Calculated properties

| formula | case | method | remark | result |
|---|---|---|---|---|
| O-vacancy defect in a-In-Ga-Zn-O of metal composition In:Ga:Zn = 1:3:6 (atomic) | mean over samples | r²SCAN | a learned potential made the glass; not checked against measurements; the RPA puts such levels lower in energy | CTL (+2/0) depth from the CBM, most stable site at each charge -0.20 eV |
| amorphous SiO$_2$ surface bearing 1.4 free OH groups per square nanometer | etch step (*O)2SiF2 + HF(g) + HF(g) → (*O)SiF3 + *OH + HF(g) (HF breaking the Si-O back bond, with a second HF as the proton's relay; once the site has reacted with 1 HF), at the silicon atom that originally has 1.58 and 1.58 Å Si-F bonds and 1.59 and 1.60 Å Si-O bonds, losing the 1.60 Å bond, 1.45 nm² per cell | RPBE//r²SCAN+rVV10 | r2SCAN+rVV10 missed its lab check on barriers; one patch of a glass that a learned potential made; one site of one small amorphous model; the surface is metastable, as it has a lower form | TS energy relative to isolated reactants 0.49 eV; reverse barrier height measured from the adsorbed product state 0.74 eV |